Calculated properties

We ran PET-MAD-S 1.6 (machine-learned potential) on the potassium fluoride KF5 in I41/amd (remark: doubtful: it relaxed to a cell whose proportions differ from the given one's by over 8%) and found that its volume is 16.1 Å³ per atom.